Simulation summary

- La2YC3O9F3 (space group #38): r²SCAN average electronic part of the relative permittivity 3.099, directionally averaged long-wavelength refractive index 1.760
- CaTi2Cu3 (space group #123): r²SCAN magnetic moment per atom 0.31 μ_B/atom